DFT results

Crystal  Symmetry  Functional  Minimum distance from Ga to any other atom [Å]
InGaAs2  Cm  PBE  2.474
monoclinic ordered Ga0.5Al0.5N  Cm  r2SCAN  1.931
monoclinic ordered In0.75Ga0.25N  P2/m  PBEsol  2.171
β-Ga2O3  -  PBE  1.858